Compound & Symmetry & Method & Density of states N(E) averaged over approximately E_F ± 0.2 eV [states/eV per atom] \\
\hline
IrNi2Si6 (iridium nickel silicide) & I4/mmm, tetragonal & GGA-PBEsol & 0.169 \\